{"compound": "chalcopyrite GaAlN2", "method": "PBE", "ρ_calc [g/cm³]": 4.62, "energy above the lowest-energy combination of other phases [meV atom⁻¹]": 10, "E_coh [eV/atom]": 5.05}